crystal & system & functional & remark & weakening of adsorption relative to the clean surface (positive if weaker) [eV] \\
\hline
HI adsorbed on Mo(110) already carrying 2.9 (CH3)3CN adsorbates per square nanometre & A = 1.75 nm² & optB88-vdW//rev-vdW-DF2 & the same calculation in rev-vdW-DF2 missed its lab check on clean surfaces; an adsorbed state may be short-lived; the clean surface's cell may differ in width & 0.25 \\
NO adsorbate on Ru(0001) with a preadsorbed chd density of 1.9 nm⁻² & 1.59 nm² cell, chd: 1,3-cyclohexadiene & rev-vdW-DF2 & this method missed its lab check on clean surfaces; the clean surface's cell may differ in width & -0.19 \\